Calculated properties

Compound & Case & Functional & Remark & Modification-induced vacuum level shift, measured against the potential deep inside the slab [eV] \\
\hline
hydroxylated m-ZrO2(001) (7.5 bridging OH/nm²) after adsorption of 3.7 HF/nm² & 1.07 nm² cell & r2SCAN+rVV10 & - & 0.30 \\
initially clean Ge(100)-p(2×2) with buckled dimers after adsorption of 0.8 HCl molecules per nm² & 1.28 nm² cell & RPBE//r2SCAN+rVV10 & r2SCAN+rVV10 missed its lab check on level shifts & 0.27 \\
surface-hydroxylated hexagonal La2O3(0001) with a rearranged, OH-bearing structure, after replacement of 2.5 × 10¹⁴ OH/cm² with Br & 1.20 nm² cell & r2SCAN+rVV10 & a rebuilt layer, which a real surface needn't reach & 1.29 \\
α-cristobalite SiO2(101) in reconstructed form, with surface NH2, after F substitution of 4.9 NH2 per nm² & 1.63 nm² cell & rev-vdW-DF2//r2SCAN+rVV10 & a rebuilt layer, which a real surface needn't reach; the surface is metastable, as it has a lower form & 2.05 \\
fluorinated rutile GeO2(110) slab (initially 5.6 terminal F nm⁻² and 5.6 μ-F nm⁻²) with 1.9 O nm⁻² exchanged for 2 F each & 1.07 nm² cell & RPBE//r2SCAN+rVV10 & a rebuilt layer, which a real surface needn't reach; sensitive to the slab's thickness & 0.06 \\
monolayer-H-terminated 4H-SiC(000-1), one H per surface C atom, after adsorbing 8.1 H per nm² & 0.98 nm² cell & r2SCAN+rVV10 & a rebuilt layer, which a real surface needn't reach; on the hexagonally stacked one of this polytype's two terraces; this method missed its lab check on level shifts & 0.60 \\
a rearranged form of fluorinated wurtzite ZnO(10-10), with F, after replacing 4.5 O per nm² by 2 F each & 1.34 nm² cell & r2SCAN+rVV10 & a rebuilt layer, which a real surface needn't reach & -0.06 \\
initially bare α-Al2O3(1-102), after replacing 12.3 O per nm² by S & 1.22 nm² cell & HSE06//r2SCAN+rVV10 & a rebuilt layer, which a real surface needn't reach & 2.03 \\
asymmetric-dimer Si0.5Ge0.5(100)-p(2×2) dosed from the pristine state to 13.1 adsorbed H per nm² & 1.23 nm² cell & HSE06//r2SCAN+rVV10 & a rebuilt layer, which a real surface needn't reach; one random arrangement of the alloy; r2SCAN+rVV10 missed its lab check on level shifts & -0.24 \\